First-principles data

compound  symmetry  functional  lowest optical-branch frequency at the BZ center (negative for an imaginary mode) [1/cm]
In4Al3P6Bi  Cm, No. 8  DFT (r2SCAN)  42.00